Calculated properties

Task: estimate the vdW-DF-C09 result for Pd7In in I4/mmm, No. 139.
Answer: average DOS within approximately ±0.2 eV of the Fermi level 1.275 states/eV per atom

Q: What does SCAN give for V3Fe2Pt in P3m1, No. 156 (on the lattice of Mn3Fe2Pt)?
A: The average DOS within approximately ±0.2 eV of the Fermi level is 1.203 states/eV per atom.

Task: estimate the r²SCAN result for TaNiGe in P-62m, No. 189.
Answer: average DOS within approximately ±0.2 eV of the Fermi level 0.689 states/eV per atom and relative energy E_rel (reference: Pnma structure) 88.64 meV/atom

Task: estimate the HSE result for Ba2TaPt4Si3 in P-4m2, No. 115.
Answer: average DOS within approximately ±0.2 eV of the Fermi level 0.452 states/eV per atom

Q: What does LDA give for FeRhAl2 in P4/mmm, No. 123?
A: The average DOS within approximately ±0.2 eV of the Fermi level is 0.685 states/eV per atom, the average Fermi velocity is 3.179 10⁵ m/s, the near-E_F spin polarization is -46.79 % and the largest atomic spin magnetic moment is 0.393 μ_B.

Task: estimate the SCAN result for YRuAu in Imma, No. 74.
Answer: average DOS within approximately ±0.2 eV of the Fermi level 0.708 states/eV per atom

Task: estimate the WC result for CaRu2BPb2 in P4/mmm, No. 123.
Answer: average DOS within approximately ±0.2 eV of the Fermi level 0.355 states/eV per atom

Task: estimate the HSE result for Mg2Y6N in Fm-3m, No. 225 (-1.6% biaxial strain in the (001) plane).
Answer: average DOS within approximately ±0.2 eV of the Fermi level 0.544 states/eV per atom, elastic strain energy 4.454 meV/atom and direction-averaged in-plane stress σ_ip (positive for tension) -1.711 GPa

Q: What does BLYP give for Sr2Cu2SiGe5 in Amm2 (on the lattice of Sr2Pd2SiGe5)?
A: The average DOS within approximately ±0.2 eV of the Fermi level is 0.238 states/eV per atom.

Task: estimate the r2SCAN+rVV10 result for C2GeSi in R3m, No. 160 (at 2 GPa).
Answer: average DOS within approximately ±0.2 eV of the Fermi level 0.216 states/eV per atom

Task: estimate the r2SCAN+rVV10 result for Sc4Bi2PSe in P4/mmm, No. 123.
Answer: average DOS within approximately ±0.2 eV of the Fermi level 0.288 states/eV per atom

Q: What does GGA-PBEsol give for Co2AgCu3 in P4/mmm (on the lattice of Pt2AgCu3)?
A: The average DOS within approximately ±0.2 eV of the Fermi level is 1.086 states/eV per atom, the near-E_F spin polarization is -71.61 % and the largest atomic spin magnetic moment is 1.677 μ_B.

Q: What does GGA-PBEsol give for CoPt7 in Fm-3m, No. 225 (+2% biaxial strain in the (001) plane, other dimensions held) (remark: doubtful)?
A: The average DOS within approximately ±0.2 eV of the Fermi level is 1.533 states/eV per atom.

Q: What does WC give for RuIr2Ge in Fm-3m, No. 225?
A: The average DOS within approximately ±0.2 eV of the Fermi level is 1.758 states/eV per atom, the average Fermi velocity is 2.187 10⁵ m/s, the near-E_F spin polarization is -37.12 % and the largest atomic spin magnetic moment is 0.787 μ_B.

Task: estimate the rev-vdW-DF2 result for delafossite PdCoO2 in R-3m.
Answer: average DOS within approximately ±0.2 eV of the Fermi level 0.180 states/eV per atom and average Fermi velocity 4.844 10⁵ m/s

Q: What does r²SCAN give for HfMnIr2Co2Ga2 in P-4m2, No. 115?
A: The average DOS within approximately ±0.2 eV of the Fermi level is 0.226 states/eV per atom, the near-E_F spin polarization is 48.83 %, the largest atomic spin magnetic moment is 3.402 μ_B and the orbital magnetic moment of the most magnetic element is 0.041 μ_B.

Q: What does HSE give for PtCu3Al in Imm2 (+2.25% shear strain between [001] and [100])?
A: The average DOS within approximately ±0.2 eV of the Fermi level is 0.253 states/eV per atom, the elastic strain energy is 0.885 meV/atom and the shear stress τ is 0.970 GPa.

Q: What does v2-sregTM give for Co3Sn2Pd2Ni in P-4m2?
A: The average DOS within approximately ±0.2 eV of the Fermi level is 0.736 states/eV per atom, the near-E_F spin polarization is -38.98 % and the largest atomic spin magnetic moment is 1.620 μ_B.

Task: estimate the AM05 result for KLaRu2O6 in P4/mmm, No. 123.
Answer: average DOS within approximately ±0.2 eV of the Fermi level 0.689 states/eV per atom and near-E_F spin polarization 3.24 %

Task: estimate the N12-SX result for Pt7Cu in Fm-3m, No. 225.
Answer: average DOS within approximately ±0.2 eV of the Fermi level 0.686 states/eV per atom

Q: What does vdW-DF3-opt1 give for La6Pt2Au in P-31m?
A: The average DOS within approximately ±0.2 eV of the Fermi level is 1.472 states/eV per atom.

Q: What does GGA-PBEsol give for chromium trihydride in Pm-3m, No. 221?
A: The average DOS within approximately ±0.2 eV of the Fermi level is 0.392 states/eV per atom, the average Fermi velocity is 4.048 10⁵ m/s, the near-E_F spin polarization is 34.70 %, the G_H is 137.7 GPa, the E_Hill is 321.6 GPa and the single-crystal elastic constant C11 is 384.1 GPa.

Q: What does GFN1-xTB (tight binding) give for Ti4O5 in I4/m, No. 87 (+3% uniaxial strain along [001])?
A: The average DOS within approximately ±0.2 eV of the Fermi level is 2.185 states/eV per atom, the elastic strain energy is 1.907 meV/atom and the axial stress under uniaxial loading (tensile positive) is 1.451 GPa.

Q: What does HISS give for Pt3Cu2 in R-3m (at 20 GPa)?
A: The average DOS within approximately ±0.2 eV of the Fermi level is 0.414 states/eV per atom.